Simulation summary

| Formula | Symmetry | Theory | Remark | net spin moment [μB/atom] | experimental value |
|---|---|---|---|---|---|
| Zr₂V₃Co | R-3m | DFT (r2SCAN) | - | 0.00 | - |
| MnAs | Fm-3m | DFT (r2SCAN) | - | 1.99 | MnAs (NiAs type, P63/mmc): saturation moment per atom 1.7 μB |
| CoFe₃Mo₄O₁₆ | Cm | r²SCAN+U | the magnetic order is undecided | 0.00 | - |
| CsAgI₃ | I4/mmm | DFT (r2SCAN) | - | 0.00 | - |
| beta-Ag₂CdI₄ | I-4 | r²SCAN+rVV10 | - | 0.00 | - |
| Fe(CN)₂ | C2/m | DFT (r2SCAN) | - | 0.00 | - |
| RbNa₂Au₃Bi₂ | R-3m | r²SCAN+rVV10 | - | 0.00 | - |
| Cs₂SrV₄O₁₂ | P4/mmm | DFT (r2SCAN) | - | 0.00 | - |